formula	symmetry	method	magnetic moment [Bohr magnetons per atom]
calcium ruthenium trioxide (CaRuO3)	Pnma, #62	r2SCAN	0.40
Zr3CoAl3Ge2	P-62m, #189	r2SCAN	0.17